DFT results

Within rev-vdW-DF2 + harmonic transition-state theory, inward diffusion of N at the Pt(111) surface (the most weakly bound atom of an adsorbed layer of 10.6 N atoms/nm² (5 per cell), with the others left on the surface, from its most stable site on the surface to that up to 2.15 Å deep) (remark: not checked against measurements; metastable, as a structure with two adatoms bonded lies lower) is found to have a log10 of the rate constant in s⁻¹ (200 °C) of -3.6, a log10 of the rate constant in s⁻¹ (300 °C) of -0.7 and a log10 of the rate constant in s⁻¹ (400 °C) of 1.3.
Within r²SCAN+rVV10 + harmonic transition-state theory on rescaled rev-vdW-DF2 geometries and vibrations, outward diffusion of F at the Ru(10-11) surface (1.5 F atoms/nm², from its most stable site 2.15 to 4.3 Å deep to that up to 2.15 Å deep) (remark: not checked against measurements; metastable, as a structure with a displaced host atom lies lower; the saddle leads to a state with a displaced host atom) is found to have a log10 of the rate constant in s⁻¹ (200 °C) of 5.9, a log10 of the rate constant in s⁻¹ (300 °C) of 7.2 and a log10 of the rate constant in s⁻¹ (400 °C) of 8.1.
Within RPBE + harmonic transition-state theory on rescaled rev-vdW-DF2 geometries and vibrations, outward diffusion of H at the Al-terminated Al3Ti(110) surface (the most weakly bound atom of an adsorbed layer of 10.0 H atoms/nm² (7 per cell), with the others left on the surface, from its most stable site up to 2.15 Å deep to that on the surface, no tunneling) (remark: not checked against measurements) is found to have a log10 of the rate constant in s⁻¹ (200 °C) of 11.4, a log10 of the rate constant in s⁻¹ (300 °C) of 11.7 and a log10 of the rate constant in s⁻¹ (400 °C) of 11.9.
Within transition-state theory on r²SCAN+rVV10, the reaction Si-H + H2S → Si-SH + H2 of one molecule with one Si-H bond in amorphous hydrogenated silicon with 10 at.% hydrogen content (simulated as H₁₂Si₁₀₈) (one 1.49 Å site chosen for a low transition-state energy, attacked Si having 1 H and 3 Si nearest neighbours, leaving H having 1 Si) (remark: not checked against measurements; a learned potential made the glass; other bonds change too; may be several orders of magnitude too high; no tunnelling or back reaction) is found to have a log10 of the rate constant in s⁻¹ (once the molecule is beside the bond, 25 °C) of -15.6.
out-diffusion of fluorine at the (111) face of molybdenum (3 F* per cell, areal density 5.8 nm⁻², weakest-binding F emerging from its minimum-energy site ≤ 2.15 Å deep to its minimum-energy surface site, other F* staying adsorbed) was studied in r²SCAN+rVV10 + harmonic transition-state theory on rescaled rev-vdW-DF2 geometries and vibrations (remark: not checked against measurements; a lower route may have been missed), where its log10 of the rate constant in s⁻¹ (200 °C) equals 9.1, its log10 of the rate constant in s⁻¹ (300 °C) equals 9.7 and its log10 of the rate constant in s⁻¹ (400 °C) equals 10.2.
outward diffusion of O at the Mo/Si-terminated tetragonal MoSi2(110) surface (the most weakly bound atom of an adsorbed layer of 5.6 O atoms/nm² (3 per cell), with the others left on the surface, from its most stable site 2.15 to 4.3 Å deep to that up to 2.15 Å deep) was studied in RPBE + harmonic transition-state theory on rescaled rev-vdW-DF2 geometries and vibrations (remark: not checked against measurements), where its log10 of the rate constant in s⁻¹ (200 °C) equals 5.0, its log10 of the rate constant in s⁻¹ (300 °C) equals 6.4 and its log10 of the rate constant in s⁻¹ (400 °C) equals 7.4.
Within RPBE + harmonic transition-state theory on rescaled rev-vdW-DF2 geometries and vibrations, outward diffusion of B at the Si-terminated PtSi(011) surface (axes b < a < c, 1.3 B atoms/nm², from its most stable site 2.37 to 4.73 Å deep to that up to 2.37 Å deep) (remark: not checked against measurements; a host atom moved far off its site) is found to have a log10 of the rate constant in s⁻¹ (200 °C) of 2.8, a log10 of the rate constant in s⁻¹ (300 °C) of 4.6 and a log10 of the rate constant in s⁻¹ (400 °C) of 5.9.
Within rev-vdW-DF2 + harmonic transition-state theory, the inward H diffusion step at the RuAl(110) surface terminated by Al and Ru (from the most stable adsorbed state of H to its most stable absorbed state at depth ≤ 2.15 Å, at 1.3 atoms/nm², tunneling ignored) (remark: not checked against measurements) is found to have a log10 of the rate constant in s⁻¹ (200 °C) of 1.7, a log10 of the rate constant in s⁻¹ (300 °C) of 3.7 and a log10 of the rate constant in s⁻¹ (400 °C) of 5.2.
N out-diffusion at Si-terminated ZrSi₂(021) (lattice axes ordered c < a < b, the least strongly bound of 9.8 N/nm² adsorbed atoms (6 per cell), the others staying on the surface, from its preferred site 2.58 to 5.16 Å below the surface up to its preferred site in the top 2.58 Å) was studied in BEEF-vdW + harmonic transition-state theory on rescaled rev-vdW-DF2 geometries and vibrations (remark: not checked against measurements; the layer reconstructs the surface, and other reconstructions may be lower), where its log10 of the rate constant in s⁻¹ (200 °C) equals 7.6, its log10 of the rate constant in s⁻¹ (300 °C) equals 8.6 and its log10 of the rate constant in s⁻¹ (400 °C) equals 9.3.
The reaction Si-O + H2S → Si-SH + H-O of one molecule with one Si-O bond in CH₂-bridged OSG (SiCOH) with CH₂ at 25% of the bridging sites (modeled as Si₃₂C₁₆O₄₈H₃₂) (one bond chosen as representative, 1.62 Å long, coordination 3 O + 1 C at the attacked Si and 2 Si at the leaving O, angle at that O 133°) was studied in transition-state theory on r²SCAN+rVV10 (remark: not checked against measurements; the glass is a bond-switching model; may be several orders of magnitude too high; the attacked bond doesn't fully break; no tunnelling or back reaction), where its log10 of the rate constant in s⁻¹ (once the molecule is beside the bond, 25 °C) equals -37.7 and its log10 of the rate per bond in s⁻¹ (in equilibrium with the gas at 1 bar, 25 °C) equals -37.7.
Within transition-state theory on r²SCAN+rVV10, the reaction P=O + H2 → P(H)-OH of one molecule with one P=O bond in glassy phosphosilicate network of composition Si₃₂P₄O₇₄ with 0.125 P atoms per Si (at a 1.45 Å bond chosen as representative, where the P under attack has four O neighbors at 1.45, 1.57, 1.58 and 1.58 Å and the O of the double bond is bonded to 1 P) (remark: not checked against measurements; the glass is a bond-switching model; may be several orders of magnitude too high; no tunnelling or back reaction) is found to have a log10 of the rate constant in s⁻¹ (once the molecule is beside the bond, 25 °C) of -26.6 and a log10 of the rate per bond in s⁻¹ (in equilibrium with the gas at 1 bar, 25 °C) of -30.5.
The reaction Si-N + HCl → Si-Cl + H-N of one molecule with one Si-N bond in Hf₂Si₂O₅N₂ glass (one site chosen for a low TS energy: bond length 1.75 Å, Si under attack bound to 2 O and 2 N, departing N bound to 3 Si at 110° and 120° from the bond) was studied in transition-state theory on r²SCAN+rVV10 (remark: not checked against measurements; a learned potential made the glass; other bonds change too; the search is unsure in glasses with a metal; includes the molecule's move from another atom, where it may react more easily; the attacked bond doesn't fully break; a higher saddle may lie on the way; no tunnelling or back reaction), where its log10 of the rate constant in s⁻¹ (once the molecule is beside the bond, 400 °C) equals 9.7 and its log10 of the rate constant in s⁻¹ (once the molecule is beside the bond, 900 °C) equals 11.3.
The reaction In-O + H2 → In-H + H-O of one molecule with one In-O bond in In₂O₃ glass (one representative scissile bond (2.24 Å), attacked In centre bound to 6 O, leaving-group O bound to 4 In at 97°, 99° and 111° to the scissile bond) was studied in transition-state theory on r²SCAN+rVV10 (remark: not checked against measurements; a learned potential made the glass; the search is unsure in glasses with a metal; reducing the cations instead may be far more favourable; no tunnelling or back reaction), where its log10 of the rate constant in s⁻¹ (once the molecule is beside the bond, 400 °C) equals 10.4, its log10 of the rate per bond in s⁻¹ (in equilibrium with the gas at 1 bar, 400 °C) equals -7.5, its log10 of the rate constant in s⁻¹ (once the molecule is beside the bond, 900 °C) equals 11.5 and its log10 of the rate per bond in s⁻¹ (in equilibrium with the gas at 1 bar, 900 °C) equals -1.5.
The reaction Zr-O + H2 → Zr-H + H-O of one molecule with one Zr-O bond in amorphous Zr2Al2O7 (at one 2.21 Å bond picked as typical, with the attacked Zr bonded to 7 O, and the leaving O to 2 Al and 1 Zr at angles of 97° and 139° to the bond) was studied in transition-state theory on r²SCAN+rVV10 (remark: not checked against measurements; a learned potential made the glass; may be several orders of magnitude too high; the search is unsure in glasses with a metal; includes the molecule's move from another atom, where it may react more easily; rough, as the saddle's unstable mode wasn't resolved; the attacked bond doesn't fully break; a higher saddle may lie on the way; no tunnelling or back reaction), where its log10 of the rate constant in s⁻¹ (once the molecule is beside the bond, 25 °C) equals -10.2.
Within transition-state theory on r²SCAN+rVV10, the reaction Zr-O + NH3 → Zr-NH2 + H-O of one molecule with one Zr-O bond in ZrSiO₄ glass (one representative scissile bond (2.24 Å), attacked Zr centre bound to 6 O, leaving-group O bound to 1 Si and 2 Zr at 106° and 129° to the scissile bond) (remark: not checked against measurements; a learned potential made the glass; other bonds change too; the search is unsure in glasses with a metal; includes the molecule's move from another atom, where it may react more easily; the attacked bond doesn't fully break; no tunnelling or back reaction) is found to have a log10 of the rate constant in s⁻¹ (once the molecule is beside the bond, 400 °C) of -14.5 and a log10 of the rate constant in s⁻¹ (once the molecule is beside the bond, 900 °C) of -3.3.
Within r²SCAN+rVV10 + harmonic transition-state theory on rescaled rev-vdW-DF2 geometries and vibrations, B outdiffusion at Ir(211) (stepped surface) (from the preferred subsurface site in the top 2.15 Å to the preferred adsorption site, at 1.4 B atoms per nm²) (remark: not checked against measurements; the saddle leads to a state with a displaced host atom) is found to have a log10 of the rate constant in s⁻¹ (200 °C) of 7.1, a log10 of the rate constant in s⁻¹ (300 °C) of 8.2 and a log10 of the rate constant in s⁻¹ (400 °C) of 8.9.
The reaction Al-O + H2 → Al-H + H-O of one molecule with one Al-O bond in amorphous HfAl2O5 (at one 1.73 Å bond picked for a low product, with the attacked Al bonded to 4 O, and the leaving O to 3 Al at angles of 116° and 125° to the bond) was studied in transition-state theory on r²SCAN+rVV10 (remark: not checked against measurements; a learned potential made the glass; may be several orders of magnitude too high; the search is unsure in glasses with a metal; the attacked bond doesn't fully break; no tunnelling or back reaction), where its log10 of the rate constant in s⁻¹ (once the molecule is beside the bond, 25 °C) equals -3.1 and its log10 of the rate per bond in s⁻¹ (in equilibrium with the gas at 1 bar, 25 °C) equals -18.8.
inward diffusion of Cl at the Ti(0001) surface (1.9 Cl atoms/nm², from its most stable site on the surface to that up to 2.15 Å deep) was studied in rev-vdW-DF2 + harmonic transition-state theory (remark: not checked against measurements; magnetic, but relaxed without spin), where its log10 of the rate constant in s⁻¹ (200 °C) equals -22.0, its log10 of the rate constant in s⁻¹ (300 °C) equals -16.1 and its log10 of the rate constant in s⁻¹ (400 °C) equals -11.9.